Calculated properties

r²SCAN predicts that the silver ruthenium oxide Ag4RuO5 [P-1, No. 2] has an energetic preference for ferromagnetism over the lowest-lying alternative ordering of -43 meV per magnetic atom. r²SCAN gives dysprosium ferrite [R3c, No. 161] (remark: 4f moments left out) an energetic preference for ferromagnetism over the lowest-lying alternative ordering of -284 meV per magnetic atom. r2SCAN+U gives the holmium chromium oxide Ho2CrO5 [Pnma, No. 62] (remark: 4f moments left out) an energetic preference for ferromagnetism over the lowest-lying alternative ordering of -1 meV per magnetic atom. r2SCAN+U predicts that LuCr2Mo5O12 [R3] has an energetic preference for ferromagnetism over the lowest-lying alternative ordering of -157 meV per magnetic atom. r²SCAN gives the magnesium titanium oxide MgTi3O6 [Ia-3, No. 206] (remark: the magnetic order is undecided) an energetic preference for ferromagnetism over the lowest-lying alternative ordering of 1.4 meV per magnetic atom. r2SCAN+U predicts that the copper iron rhodium oxide Cu3FeRh4O9 [P-6m2, No. 187] has an energetic preference for ferromagnetism over the lowest-lying alternative ordering of -320 meV per magnetic atom. r²SCAN gives the praseodymium yttrium chromium silicide PrYCr4Si4 [P4/mmm, No. 123] (remark: 4f moments left out) an energetic preference for ferromagnetism over the lowest-lying alternative ordering of -310 meV per magnetic atom. r2SCAN+U gives the potassium iron gallium oxide K4Fe3GaO8 [Cc, No. 9] an energetic preference for ferromagnetism over the lowest-lying alternative ordering of -150 meV per magnetic atom.